{"formula": "YMgCu4", "sg": "F-43m, #216", "xc": "r²SCAN", "formation energy [eV per atom]": -0.2}
{"formula": "YSBr", "sg": "Pmmn, #59", "xc": "rev-vdW-DF2", "volume [Å³ per atom]": 29}